SrPd<sub>8</sub>Ga<sub>4</sub> in I4/mmm, tetragonal
functional: DFT (r2SCAN)
EFG V<sub>zz</sub> (Sr): -0.84 ×10²¹ V/m²
(V<sub>xx</sub> − V<sub>yy</sub>)/V<sub>zz</sub> at the Sr site: 0.00
Sr quadrupolar coupling constant C<sub>Q</sub> (absolute value): 6.18 MHz
highest Sr NQR frequency: 1.03 MHz
EFG V<sub>zz</sub> (Ga): 6.21 ×10²¹ V/m²
(V<sub>xx</sub> − V<sub>yy</sub>)/V<sub>zz</sub> at the Ga site: 0.14

Sr<sub>4</sub>N<sub>2</sub>HI in R-3m, rhombohedral
functional: DFT (r2SCAN)
EFG V<sub>zz</sub> (N): 1.21 ×10²¹ V/m²
(V<sub>xx</sub> − V<sub>yy</sub>)/V<sub>zz</sub> at the N site: 0.00
N quadrupolar coupling constant C<sub>Q</sub> (absolute value): 0.596 MHz
highest N NQR frequency: 0.447 MHz
EFG V<sub>zz</sub> (H): 0.01 ×10²¹ V/m²
(V<sub>xx</sub> − V<sub>yy</sub>)/V<sub>zz</sub> at the H site: 0.00